Ni2Co2RuFe3 [No. 42]; PBEsol+DMFT; maximum long-time d-shell magnetic moment in the paramagnetic phase: 1.916 μ_B; maximum instantaneous local moment of a d shell: 2.422 μ_B
CaMgTi4O8 [Amm2]; PBEsol+DMFT; maximum long-time d-shell magnetic moment in the paramagnetic phase: 0.280 μ_B; maximum instantaneous local moment of a d shell: 1.364 μ_B; ratio of the quasiparticle effective mass to the band mass: 1.469
Al3NiFe4 [No. 65]; PBEsol+DMFT; maximum long-time d-shell magnetic moment in the paramagnetic phase: 0.651 μ_B; maximum instantaneous local moment of a d shell: 1.825 μ_B; ratio of the quasiparticle effective mass to the band mass: 1.802
MnRu2Al5 [I4/mmm]; PBEsol+DMFT; maximum long-time d-shell magnetic moment in the paramagnetic phase: 1.700 μ_B; maximum instantaneous local moment of a d shell: 2.384 μ_B; ratio of the quasiparticle effective mass to the band mass: 2.748
ScFeCo2Sb2 [Pmn21], Rh substituting for Co (next to 1 Fe, 4 Sb and 3 Sc), 1 in 8; PBEsol+DMFT; maximum long-time d-shell magnetic moment in the paramagnetic phase: 2.504 μ_B; maximum instantaneous local moment of a d shell: 2.735 μ_B
Co2RhFe3 [No. 123]; PBEsol+DMFT; maximum long-time d-shell magnetic moment in the paramagnetic phase: 2.567 μ_B; maximum instantaneous local moment of a d shell: 2.791 μ_B
(001)-oriented BiRuPb2O6 surface [No. 14], 4.2 Å film; PBEsol+DMFT (remark: not the ground state); maximum long-time d-shell magnetic moment in the paramagnetic phase: 0.438 μ_B; maximum instantaneous local moment of a d shell: 1.518 μ_B
Au2Nb3Zr3 [No. 155]; PBEsol+DMFT; maximum long-time d-shell magnetic moment in the paramagnetic phase: 0.121 μ_B; maximum instantaneous local moment of a d shell: 1.776 μ_B; ratio of the quasiparticle effective mass to the band mass: 1.094
CuNiCoTi, slab model of the (110) surface, about 8 Å thick; PBEsol+DMFT; maximum long-time d-shell magnetic moment in the paramagnetic phase: 0.349 μ_B; maximum instantaneous local moment of a d shell: 1.633 μ_B; ratio of the quasiparticle effective mass to the band mass: 1.441
MoCu2Se4 [No. 111]; PBEsol+DMFT; maximum long-time d-shell magnetic moment in the paramagnetic phase: 0.000 μ_B; maximum instantaneous local moment of a d shell: 1.754 μ_B
(10-10)-oriented AlNi5 surface [No. 189], 7.4 Å film; PBEsol+DMFT; maximum long-time d-shell magnetic moment in the paramagnetic phase: 0.429 μ_B; maximum instantaneous local moment of a d shell: 1.011 μ_B; ratio of the quasiparticle effective mass to the band mass: 2.377
Ru4VGe3 [No. 139], neutral vanadium antisite on the Ru site, 32-atom cell; PBEsol+DMFT; maximum long-time d-shell magnetic moment in the paramagnetic phase: 0.606 μ_B; maximum instantaneous local moment of a d shell: 1.866 μ_B
CoS2Cl2 [C2/m]; PBEsol+DMFT; maximum long-time d-shell magnetic moment in the paramagnetic phase: 0.024 μ_B; maximum instantaneous local moment of a d shell: 1.255 μ_B
AgV4Te8 [No. 119], neutral vanadium self-interstitial, 26-atom cell; PBEsol+DMFT; maximum long-time d-shell magnetic moment in the paramagnetic phase: 2.893 μ_B; maximum instantaneous local moment of a d shell: 3.112 μ_B
L12 Pd3Ti; PBEsol+DMFT; maximum long-time d-shell magnetic moment in the paramagnetic phase: 0.208 μ_B; maximum instantaneous local moment of a d shell: 1.603 μ_B
(001)-oriented NiSiO3 surface [No. 15], 7.3 Å film; PBEsol+DMFT; maximum long-time d-shell magnetic moment in the paramagnetic phase: 1.916 μ_B; maximum instantaneous local moment of a d shell: 1.939 μ_B
Co2Sb3 [R-3c], (10-11) surface, 7.9 Å film; PBEsol+DMFT; maximum long-time d-shell magnetic moment in the paramagnetic phase: 0.450 μ_B; maximum instantaneous local moment of a d shell: 1.427 μ_B; ratio of the quasiparticle effective mass to the band mass: 1.431
Cr8Co [I4/mmm], (100) surface, 8.4 Å film; PBEsol+DMFT; maximum long-time d-shell magnetic moment in the paramagnetic phase: 4.088 μ_B; maximum instantaneous local moment of a d shell: 4.226 μ_B
Mn2Ge [No. 194], As_Ge, 8.33% As; PBEsol+DMFT; maximum long-time d-shell magnetic moment in the paramagnetic phase: 2.647 μ_B; maximum instantaneous local moment of a d shell: 3.020 μ_B
VWS3Se [No. 44], neutral v_W, 24-atom cell; PBEsol+DMFT; maximum long-time d-shell magnetic moment in the paramagnetic phase: 0.492 μ_B; maximum instantaneous local moment of a d shell: 1.833 μ_B
CuLi2O2 [No. 12]; PBEsol+DMFT; maximum long-time d-shell magnetic moment in the paramagnetic phase: 0.834 μ_B; maximum instantaneous local moment of a d shell: 0.932 μ_B
(110)-oriented SnIrMnTi surface [No. 216], 4.4 Å film; PBEsol+DMFT; maximum long-time d-shell magnetic moment in the paramagnetic phase: 3.360 μ_B; maximum instantaneous local moment of a d shell: 3.545 μ_B
PdBaN [No. 131]; PBEsol+DMFT; maximum long-time d-shell magnetic moment in the paramagnetic phase: 0.068 μ_B; maximum instantaneous local moment of a d shell: 0.782 μ_B
Fe2Rh6B [Fm-3m], (111) surface, 13.4 Å film; PBEsol+DMFT; maximum long-time d-shell magnetic moment in the paramagnetic phase: 2.973 μ_B; maximum instantaneous local moment of a d shell: 3.101 μ_B
CoRu5 [No. 164]; PBEsol+DMFT; maximum long-time d-shell magnetic moment in the paramagnetic phase: 0.605 μ_B; maximum instantaneous local moment of a d shell: 1.625 μ_B
Ni3Pt4Fe [No. 99], neutral Fe_Pt (next to 4 Fe, 4 Ni and 4 Pt), 32-atom cell; PBEsol+DMFT; maximum long-time d-shell magnetic moment in the paramagnetic phase: 2.705 μ_B; maximum instantaneous local moment of a d shell: 2.890 μ_B
La2IrPd [Fm-3m]; PBEsol+DMFT; maximum long-time d-shell magnetic moment in the paramagnetic phase: 0.005 μ_B; maximum instantaneous local moment of a d shell: 0.720 μ_B; ratio of the quasiparticle effective mass to the band mass: 1.003
Ni2KSe2 [No. 139]; PBEsol+DMFT; maximum long-time d-shell magnetic moment in the paramagnetic phase: 0.283 μ_B; maximum instantaneous local moment of a d shell: 1.058 μ_B; ratio of the quasiparticle effective mass to the band mass: 1.788
Co2N [No. 162]; PBEsol+DMFT; maximum long-time d-shell magnetic moment in the paramagnetic phase: 0.303 μ_B; maximum instantaneous local moment of a d shell: 1.538 μ_B; ratio of the quasiparticle effective mass to the band mass: 1.673
Mn2GeO4, (010) film, about 14 Å thick, with Mg for the outermost Mn; PBEsol+DMFT; maximum long-time d-shell magnetic moment in the paramagnetic phase: 4.835 μ_B; maximum instantaneous local moment of a d shell: 4.852 μ_B
BiMnS2Cl [No. 62]; PBEsol+DMFT (remark: not the ground state); maximum long-time d-shell magnetic moment in the paramagnetic phase: 4.822 μ_B; maximum instantaneous local moment of a d shell: 4.840 μ_B
NiCrP [No. 189], S_P (9-fold site), 1 in 9; PBEsol+DMFT; maximum long-time d-shell magnetic moment in the paramagnetic phase: 2.566 μ_B; maximum instantaneous local moment of a d shell: 3.084 μ_B